HSE06 predicts that SrSc2S4 (Cmcm) has a formation energy of -2.21 eV atom⁻¹.

the learned potential PET-MAD (on structures that it relaxed and DFT didn't) gives NiPdZn2 (P4/mmm, no. 123) (ion: Zn, by: vacancy) a Zn vacancy migration barrier from a machine-learned potential of 0.81 eV.

PBEsol predicts that half-Heusler MgNiSb (F-43m) has a bulk resistivity at room temperature of 8.1 uOhm cm.

PBE gives Sn2Tc (I4/mcm, no. 140) an atomic volume of 20.4 Å³ per atom.

r2SCAN+rVV10 predicts that NbC2O4 (P-1) has a computed minimum direct band gap of 2.10 eV.

r2SCAN predicts that NaLaS2 (Fd-3m) has an atomic volume of 25.8 Å³ per atom.

r2SCAN+rVV10 predicts that Cs2O3Sn2 (R3m, no. 160) has a magnetic moment of 0.00 μ_B/atom.

r2SCAN+rVV10 predicts that BBr4Na (Cmcm, no. 63) (remark: without LO-TO splitting) has a highest optical phonon frequency at Γ of 596 cm⁻¹.